First-principles data

Q: What does TASK on r2SCAN geometries give for Zn-site-doped ZnO (P63mc, [Re]/([Re]+[Zn]) = 2.78%, N_Re = 1.2×10²¹ cm⁻³) (periodic array of neutral dopants, at the undoped r2SCAN lattice, site symmetry 1, no spin-orbit coupling) (remark: not checked against measurements; another form is close in energy, and other methods may prefer it)?
A: The band center of the minority-spin Re d impurity band in the conduction band relative to E_VBM is 4.25 eV, the minority-spin Re d resonant band minimum in the conduction band relative to the VBM is 3.51 eV, the top of the spin-minority Re d states lying in the conduction band relative to the valence band maximum is 5.40 eV, the occupancy of the minority-spin Re d level in the conduction band is 0.0 % and the share on Re of the minority-spin Re d level in the conduction band is 59 %.